(100) orthorhombic SnGeO4 surface (space group Cmmm), 12.9 Å thick film by PBE+D3 (remark: doubtful: it includes the strain energy of another functional's geometry) => surface energy per unit area 1.23 J/m²
orthorhombic Co2P by DFT (PBE) (remark: doubtful: it includes the strain energy of another functional's geometry) => E_f -0.48 eV/atom [lab value: formation enthalpy = -45 kcal/mol (298 K)]
ε-Ti2N (space group P42/mnm), neutral nitrogen self-interstitial, 24-atom host supercell, Ti-rich regime by r2SCAN meta-GGA => E_f 2.66 eV
(11-20) rhombohedral IrRu surface (space group R-3m), 4.1 Å thick film by PW91 => work function Φ 4.40 eV
orthorhombic GaIn4As5 (space group Imm2) by SevenNet-0 (machine-learned potential) => Θ_D (elastic) 204.3 K
Heusler TiFe2Sn (space group Fm-3m), neutral Sn-on-Ti antisite, 32-atom cell by DFT (PBEsol) => near-Fermi-level density of states (DOS, window half-width ≈ 0.4 eV) 0.524 states/eV per atom
(001) PbCl2-type ThS2 surface, 8.6 Å thick film by DFT (PBEsol) => electron affinity 3.88 eV
graphite (C) (space group P63/mmc), neutral C interstitial, 36-atom cell, from the pure elements by DFT (PBE) (remark: doubtful: it includes the strain energy of another functional's geometry) => E_f 7.45 eV
trigonal V2Co3Si4 (space group P-3m1), palladium at the cobalt position (next to 4 Si and 4 V), 8.33% Pd doping by DFT (PBE) => near-Fermi-level density of states (DOS, window half-width ≈ 0.4 eV) 0.511 states/eV per atom
orthorhombic MoWTe4 (space group Pmmn), 2D sheet, 1 ML by rev-vdW-DF2 => electron affinity 3.89 eV
TaMoTe4, sheet by DFT (PBEsol) => E_f -0.28 eV/atom
rhombohedral GaAuPAs (space group R3m) by DFT (PBEsol) (remark: doubtful: it includes the strain energy of another functional's geometry) => E_f -0.02 eV/atom
Zr2S3Se (space group P3m1), neutral Zr interstitial, 24-atom cell, from the pure elements by PET-OMat-S (machine-learned potential) (remark: doubtful: it includes the strain energy of another functional's geometry) => E_f -3.88 eV
monoclinic MgSiO3 (space group C2/m) by PBE0@PBE => calculated E_gap 7.25 eV [lab value: MgSiO3 (enstatite, Pbca): band gap = 8.8 eV (300 K, normal-incidence specular reflectance)]
(010) monoclinic VTi5C6 surface (space group C2/m), 9.0 Å thick film by DFT (PBE) => calculated E_gap 0.00 eV
orthorhombic Ag5Mg3 (space group C222) by PET-OMAD-S (machine-learned potential) => atomic volume 17.3 A^3/atom
tetragonal AgKTe (space group P4/nmm) by DFT (PBEsol) => lattice parameter along the a axis 4.720 Å, cell length c 7.880 Å, ρ 5.195 g/cm3, mean nearest-neighbor separation 3.080 Å, separation of the closest pair of atoms 2.887 Å
tetragonal Hf2SrBaO6 (space group P4/mmm) by r2SCAN meta-GGA => calculated E_gap 4.24 eV
HfRe2 (space group P63/mmc), (10-10) surface, 9.0 Å film by DFT (PBEsol) => mean nearest-neighbor separation 2.666 Å, vertical distance between the film's topmost and bottommost nuclei 7.294 Å, separation of the closest pair of atoms 2.496 Å
rhombohedral ZrHfC2 (space group R-3m), neutral vacancy on the hafnium sublattice, relative to the pure elements, supercell of 28 atoms by r2SCAN meta-GGA => E_f 9.78 eV
orthorhombic InAlBPAs2 (space group C2221) by DFT (PBE) => E_f -0.07 eV/atom
Ge3Si3N8 (space group Imm2), neutral N vacancy (site 4 of 4), 28-atom cell, from the pure elements by r2SCAN meta-GGA => E_f 4.70 eV
(010) orthorhombic SnHfO4 surface (space group Cmmm), 10.4 Å thick film by DFT (PBE) => ionization energy 6.96 eV
(0001) omega-phase Ti surface, 13.0 Å thick film by DFT (PBEsol) => near-Fermi-level density of states (DOS, window half-width ≈ 0.2 eV) 1.277 states/eV per atom
(110) cubic GeNiSi surface (space group F-43m), 9.8 Å thick film by DFT (PBEsol) => mean nearest-neighbor separation 2.354 Å, vertical distance between the film's topmost and bottommost nuclei 8.125 Å, separation of the closest pair of atoms 2.269 Å
In2Sb6Se6TeS5, 2D sheet by HSEsol (remark: doubtful: it includes the strain energy of another functional's geometry) => ΔE_mix vs. isostructural 2D InSb3Se3Te3 and 2D InSb3Se3S3 18.52 meV atom⁻¹
(100) tetragonal TaErO4 surface (space group I-4m2), 4.0 Å thick film by SevenNet-l3i5 (machine-learned potential) => surface energy per unit area 0.59 J/m²
trigonal SnSi2Ge3 (space group P3m1), neutral germanium self-interstitial, calculated in a cell of 24 atoms by DFT (PBE) => near-Fermi-level density of states (DOS, window half-width ≈ 0.4 eV) 0.198 states/eV per atom
tetragonal CuSn3O4 (space group P4mm), neutral vacancy on the copper sublattice, relative to the pure elements, supercell of 32 atoms by PBE+D3(BJ) => E_f 0.51 eV
InGa6YN8 (space group P-42m), Co substituting for Ga (site 1 of 3), 1 in 12 by DFT (PBE) (remark: doubtful) => net spin magnetisation per cell 4 μB
monoclinic LiPSe2 (space group Cc), neutral vacancy on the phosphorus sublattice, biaxial ε_∥ = +2.4%, (100) plane in the ordered lattice's basis, cell size 32 atoms, μ_i at pure-element values by DFT (PBE) => E_f 0.98 eV
orthorhombic HgAg5ScZr (space group Amm2) by r2SCAN meta-GGA => ρ 9.602 g/cm3, mean nearest-neighbor separation 2.929 Å, lattice parameter along the a axis 4.755 Å, lattice parameter b 6.009 Å, cell length c 10.61 Å, Hg–neighbour distance averaged over the 12 closest atoms 3.000 Å